MnNi5 in P-62m, (10-10) surface, 11.1 Å film
functional: r2SCAN meta-GGA
work function: 4.21 eV

(11-20)-oriented C3Nb3Zr surface in R3m, #160, t_film = 7.9 Å
functional: HSE06 hybrid DFT
work function: 3.31 eV

V2Pt3 in I4/mmm, (110) surface, 7.6 Å film
functional: r2SCAN meta-GGA
work function: 4.94 eV

(101)-oriented CuNiZr4 surface in P4/mcc, #124, t_film = 4.0 Å
functional: HISS+SOC
work function: 3.53 eV

(10-10)-oriented AgAlY surface in P-62m, #189, t_film = 12.4 Å
functional: HSE06 hybrid DFT
work function: 3.17 eV

(001)-oriented CoGeZr surface in Pnma, #62, t_film = 3.6 Å
functional: GGA-PBEsol
work function: 3.68 eV

(0001)-oriented Br6Cs2Ta surface in P-3m1, #164, t_film = 12.5 Å
functional: MS0
work function: 3.37 eV

(110)-oriented Ge3Y surface in Cmcm, #63, t_film = 3.9 Å
functional: HSE06 hybrid DFT
work function: 3.27 eV

MnNi2Cu in I4/mmm, (100) surface, 7.2 Å film
functional: GGA-PBEsol
work function: 4.66 eV

(10-11)-oriented CoCu6 surface in R-3m, #166, t_film = 10.8 Å
functional: r2SCAN meta-GGA
work function: 4.57 eV

(100)-oriented AgSiY surface in Pnma, #62, t_film = 14.1 Å
functional: DFT-LDA
work function: 2.69 eV

(110)-oriented MoSbTi2 surface in P4/mmm, #123, t_film = 4.8 Å
functional: r²SCAN+SOC
work function: 4.38 eV

(100)-oriented AuInPd3 surface in Cmcm, #63, t_film = 9.2 Å
functional: HSE06 hybrid DFT
work function: 4.71 eV

(100)-oriented Nb5Pd2 surface in I4/mmm, #139, t_film = 6.6 Å
functional: r2SCAN meta-GGA
work function: 3.74 eV

(100)-oriented PSeTi surface in Immm, #71, t_film = 10.0 Å
functional: DFT-LDA
work function: 5.05 eV

(11-20)-oriented GaRhZn2 surface in P6_3/mmc, #194, t_film = 10.4 Å
functional: r²SCAN+SOC
work function: 4.59 eV